Q: What does SevenNet-l3i5+D3(BJ) (machine-learned potential) give for ordered K₀.₅Na₀.₅Ta₀.₅Nb₀.₅O₃ [F4̄3m, no. 216]?
A: The ΔH_mix relative to K₂TaNbO₆ (Fm3̄m) and Na₂TaNbO₆ (Fm3̄m) is 1.399 meV atom⁻¹.

Q: What does DFT (PBE) give for ordered K₀.₂₅Na₀.₇₅Ta₀.₅Nb₀.₅O₃ [P4̄m2, no. 115] (remark: doubtful: the cell and its end members may not have kept one structure)?
A: The ΔH_mix relative to K₂TaNbO₆ (Fm3̄m) and Na₂TaNbO₆ (Fm3̄m) is 0.681 meV atom⁻¹.